Q: What does ωB97X-D3(BJ) give for the product complex of the gas-phase ligand exchange Al(CH3CH(CH3)O)(CH3)2 + AlCl3 → Al(CH3CH(CH3)O)(CH3)Cl + Al(CH3)Cl2 (singlet spin state)?
A: The Al-C distance (bond that the reaction forms) is 1.93 Å and the Al-C Mayer bond order (bond that the reaction forms) is 1.16.

Q: What does ωB97X-D3(BJ) give for gaseous Al(vinyl)Cl (name: chloro(vinyl)aluminium)?
A: The Al-C distance (center to ligand) is 1.952 Å, the Al-Cl distance is 2.118 Å and the C-Al-Cl angle is 115 degrees.

Q: What does ωB97X-D3(BJ) give for the gas-phase insertion Al(CH3CH(CH3)O)(CH3)2 + SiH2 → Al(CH3CH(CH3)O)(SiH2CH3)(CH3)?
A: The Al-C distance (broken bond, in the product) is 3.68 Å, the Al-C Mayer bond order (broken bond, in the product) is 0.00, the Al-Si distance (new bond in the product) is 2.45 Å, the Al-Si Mayer bond order (new bond in the product) is 0.92, the Si-C distance (new bond in the product) is 1.89 Å and the Si-C Mayer bond order (new bond in the product) is 1.10.

Q: What does ωB97X-D3(BJ) give for the transition structure for gas-phase silyl-group transfer between Al(CH$_3$)$_3$ and SiH$_4$ to form Al(SiH$_3$)(CH$_3$)$_2$ and CH$_4$ (along the singlet reaction coordinate)?
A: The Al-C distance (breaking bond) is 2.12 Å, the Al-C Mayer bond order (breaking bond) is 0.65, the H-Si distance (breaking bond) is 1.88 Å, the H-Si Mayer bond order (breaking bond) is 0.39, the Al-Si distance (forming bond) is 2.62 Å and the Al-Si Mayer bond order (forming bond) is 0.43.

Q: What does ωB97X-D3(BJ) give for gaseous Al(tBu)Cl2⁻ (doublet, anion of: (tert-butyl)dichloroaluminium)?
A: The Al-C distance (center to ligand) is 2.016 Å, the Al-Cl distance (center to ligand) is 2.216 Å, the C-Al-Cl angle is 107 degrees and the Cl-Al-Cl angle is 107 degrees.

Q: What does ωB97X-D3(BJ) give for gaseous AlMe(OH2) (name: aqua(methyl)aluminium)?
A: The Al-C distance is 2.012 Å, the Al-O distance is 2.209 Å and the C-Al-O angle is 85 degrees.

Task: estimate the ωB97X-D3(BJ) result for the reactant complex of the gas-phase reaction Al(CH3CH(CH3)O)(CH3)2 + Si(OH)2(OSiH3)2 → Al(OSi(OH)(OSiH3)2)(CH3CH(CH3)O)(CH3) + CH4 (singlet; second reactant: a molecular model of a geminal silanol; surface modeled: silica).
Answer: Al-C distance (bond that the reaction breaks) 1.96 Å, Al-C Mayer bond order (bond that the reaction breaks) 1.10, H-O distance (bond that the reaction breaks) 0.97 Å, H-O Mayer bond order (bond that the reaction breaks) 0.90, Al-O distance (bond that the reaction forms) 1.97 Å and Al-O Mayer bond order (bond that the reaction forms) 0.50

Task: estimate the ωB97X-D3(BJ) result for the product complex of the gas-phase ligand exchange Pt(MeCp)(CH3)3 + AlCl3 → Pt(MeCp)(CH3)2Cl + Al(CH3)Cl2 (singlet spin state).
Answer: Al-C distance (bond that the reaction forms) 1.94 Å and Al-C Mayer bond order (bond that the reaction forms) 1.11